Task: estimate the r2SCAN result for PbGe7SeTe7 (Cm).
Answer: unit cell dimension a 15.13 angstrom, b lattice parameter 4.202 angstrom, lattice constant c 14.58 angstrom, calculated density 6.115 g/cm^3, mean nearest-neighbour distance 2.781 angstrom and interaxial angle β in the conventional cell 98.72 degrees

Q: What does r2SCAN give for Li₂Ga₂S₃Te (C2, monoclinic)?
A: The computed direct gap E_g,dir is 3.005 eV.

Q: What does PBEsol give for Ta₅Hf₂ (I4/mmm, tetragonal) (on the lattice of Ta5Nb2)?
A: The computed electronic band gap is 0.0 eV.

Task: estimate the HSE06+D3(BJ) result for TaNbTe₄ (R3m, rhombohedral).
Answer: computed electronic band gap 0.0 eV

Task: estimate the rSCAN result for MgBe₃Se₄ (P4̄3m, cubic) (-3% biaxial strain in the (001) plane).
Answer: electron effective mass m* 0.41 m_e

Task: estimate the SG4 result for Ge₅C (Fmmm, orthorhombic) (on the lattice of Si5C).
Answer: density of states within about 0.4 eV of the Fermi energy 0.161 states/eV per atom

Q: What does r2SCAN give for Ni₆Al₅Si (Cmmm, orthorhombic)?
A: The density of states within about 0.4 eV of the Fermi energy is 0.376 states/eV per atom.

Task: estimate the PET-MAD-S 1.6 (machine-learned potential) result for Nb₄Ru₅Cu (C2/m, monoclinic).
Answer: formation enthalpy -0.2 eV/atom

Q: What does SCAN+rVV10 give for Zr₅Cu₂Al (I4/mmm, tetragonal) (remark: doubtful: it includes the strain energy of another functional's geometry)?
A: The formation enthalpy is -0.2 eV/atom.

Task: estimate the MACE-MPA-0 (machine-learned potential) result for ScSbLa₂O₆ (R3, rhombohedral).
Answer: bulk elastic modulus 86 GPa

Q: What does LDA give for Fe7Re6 (R-3m)?
A: The density of states within about 0.4 eV of the Fermi energy is 1.195 states/eV per atom, the spin polarization near E_F is -2.81 % and the maximum local spin moment is 0.957 μ_B.

Q: What does PBEsol give for Ni₂Cu₃ (Immm, orthorhombic) (-1% biaxial strain in the (100) plane)?
A: The longest center-to-vertex distance in the Ni coordination polyhedron is 2.499 angstrom and the relative change in the (100) interplanar spacing is 0.835 %.

Q: What does PET-OMat-S (machine-learned potential) give for MnCo3Ni2 (Amm2)?
A: The lowest optical phonon frequency at Γ (imaginary shown as negative) is 130.3 cm-1.

Q: What does LDA give for C₁₄H₁₆N₂Se₆ (P1̄, triclinic) (at 4 GPa)?
A: The computed direct gap E_g,dir is 0.999 eV.

Q: What does PBE0 give for C₃H₅N₉ (P1̄, triclinic)?
A: The computed electronic band gap is 5.4 eV.

Task: estimate the r2SCANh result for FrCrS₂ (R3̄m, rhombohedral) (spins up-up-down-down).
Answer: computed electronic band gap 2.2 eV

Task: estimate the LDA result for Cr₄IrCoSi₂ (P4̄m2, tetragonal) (remark: doubtful).
Answer: density of states within about 0.2 eV of the Fermi energy 0.884 states/eV per atom, spin polarization near E_F 82.51 % and maximum local spin moment 1.559 μ_B

Q: What does SG4 give for C₄H₆As₁₀ (P2₁/c, monoclinic) (at 0.5 GPa)?
A: The computed electronic band gap is 0.2 eV.

Q: What does BEEF-vdW give for LaFeSe₃ (Pnma, orthorhombic) (no spin) (remark: doubtful: it includes the strain energy of another functional's geometry)?
A: The E − E_FM (reference started ferromagnetic) is 570.3 meV per Fe atom.

Q: What does r2SCAN give for ilmenite-type CuVO₃ (R3̄, rhombohedral) (+1.5% uniaxial strain along [0001])?
A: The ΔE vs. the undeformed cell is 0.967 meV/atom and the uniaxial stress (tension positive) is 2.428 GPa.

Task: estimate the r2SCAN result for Mn₅Fe (Cmmm, orthorhombic) (remark: doubtful: the run may have ended in a false, metastable or unconverged electronic or spin state).
Answer: formation enthalpy 0.2 eV/atom

Task: estimate the HSE06 result for Ti₃Hf₃C₄ (P3m1, trigonal).
Answer: formation enthalpy -0.8 eV/atom

Q: What does HSE06+D3 give for C10H9N3 (P-1) (at 1.5 GPa)?
A: The computed direct gap E_g,dir is 3.546 eV and the m_h* (harmonic average over directions) is 2.386 m_e.

Q: What does MN15-L give for Sr₂RhCdN (P4/mmm, tetragonal)?
A: The density of states within about 0.2 eV of the Fermi energy is 0.411 states/eV per atom.